Within r²SCAN+rVV10, orthorhombic Ni₃Co₅ (space group Cmmm, No. 65) is found to have a density of states within about 0.4 eV of the Fermi level of 0.878 states/eV per atom, a spin polarisation near the Fermi level of -69.89 % and a largest spin moment on one atom of 1.984 μB.
A Zn_Ga center in tetragonal GaAuNi₂ (space group P4/mmm, No. 123) (1 out of 8) was studied in BEEF-vdW (remark: doubtful: the average over energy may be far from the value at the Fermi level itself, and can even change the other way), where its density of states within about 0.4 eV of the Fermi level equals 0.732 states/eV per atom.
Within DFT-PBEsol, an Y_Rh⁰ center (9-fold site) in triclinic In₇Rh₄Y₃ (space group P-1, No. 2) (calculated in a cell of 28 atoms) is found to have a density of states within about 0.4 eV of the Fermi level of 0.532 states/eV per atom.
Within DFT (r2SCAN), a Pt_Ge center in cubic Co₂MnGe (space group Fm-3m, No. 225) (1 out of 8) is found to have a density of states within about 0.4 eV of the Fermi level of 0.463 states/eV per atom, a spin polarisation near the Fermi level of 24.75 %, a net spin moment of the cell of 42.56 μB and a largest spin moment on one atom of 3.338 μB.